Calculated properties

| formula | case | theory | remark | result |
|---|---|---|---|---|
| hydroxylated m-HfO2(-111) with 2.3 terminal OH, 2.3 bridging OH and 2.3 H2O per nm² | reaction O-H* + WF6 → O-WF5* + HF (first ligand exchange), 1.31 nm² supercell | RPBE//r2SCAN+rVV10 | not checked against measurements | overall reaction energy at the most favourable site found (isolated reactants → isolated products) 0.29 eV |
| elementary step CH3NH* + * → CH2NH* + H* on Ni2Al3(10-11) with Al termination | - | optB88-vdW//rev-vdW-DF2 | not checked against measurements | ΔE of reaction with adsorbates at infinite separation -0.02 eV |